At the r2SCAN meta-GGA level, substitutional iron on the indium site (Fe_In) in bixbyite indium oxide (in its lowest form at each charge) (remark: not checked against measurements) shows a relaxation volume (charge 0) of -6.9 Å³.
According to PBEsol ΔSCF on r2SCAN+rVV10 geometries, a C atom (bonded to 3 H and C) of intact adsorbed EtCOOH on Ru(0001)-(2×2) with 0.25 ML of O in hcp sites (coverage 0.99 per nm²) (remark: its lab check passed, but had no case like this; the hole is probably overscreened in this small cell) has a core-level C 1s binding energy (from the Fermi level, calibrated to one measured line) of 284.99 eV.